First-principles data

PBEsol ΔSCF on r2SCAN+rVV10 geometries predicts that a surface Si atom (bonded to 3 Si; 0.7 Å below the surface's top heavy atom; one of 3 alike) of bare Si(111), with adatoms and rest atoms (2×2) (remark: the real surface's full reconstruction is left out) has a core-level Si 2p3/2 binding energy (from the vacuum level, calibrated to one measured line) of 103.42 eV and a core-level Si 2p3/2 binding-energy shift (relative to the substrate's own line) of -0.80 eV.
HSE06 ΔSCF on r2SCAN+rVV10 geometries predicts that a surface Si atom (bonded to 3 O, and to O of the adsorbate; 1.3 Å below the adsorbate-free surface's top heavy atom) beside reacted acetone (inserted into a surface Si-O bond) on am-SiO2 with a surface OH concentration of 4.1 per nm² (surface coverage 0.69 nm⁻²) (remark: its lab check passed, but had no case like this; one small patch, and a learned potential made the glass; the surface is metastable, as it has a lower form; other products may be lower) has a core-level Si 2p3/2 binding energy (from the vacuum level of the adsorbate-free surface, calibrated to one measured line) of 109.06 eV and a core-level Si 2p3/2 binding-energy shift (relative to the substrate's own line) of 0.15 eV.